First-principles data

Crystal & Space group & Method & Result \\
\hline
LaAlGe & P$\bar{6}$m2 & DFT-r2SCAN & mass density 5.58 g/cm³; ΔE vs. competing phases 15 meV/atom; E$_{coh}$ per atom 4.59 eV per atom; total DOS at the Fermi energy 0.20 per eV per atom \\
MnVO$_3$F$_3$ & R3 & r2SCAN+U & ΔH$_f$ -2.36 eV per atom \\